Formula & Method & Remark & ΔE$_{hop}$, easy direction [eV] \\
\hline
single Mo adatom on the W(110) surface alloy with 25 at.% Ti in the outermost layer & r2SCAN+rVV10 & not checked against measurements; the added element's arrangement is assumed & 1.399 \\
molybdenum adatom on copper (111) & PBEsol & the same calculation in r2SCAN+rVV10 missed its lab check on barriers & 0.021 \\
single Cu adatom on one pseudomorphic layer of Ag grown on Ru(0001) & r2SCAN+rVV10 & not checked against measurements; the added element's arrangement is assumed & 0.060 \\
one W adatom on the Mo(110) surface biaxially compressed by 1.5% & r2SCAN+rVV10 & not checked against measurements & 0.707 \\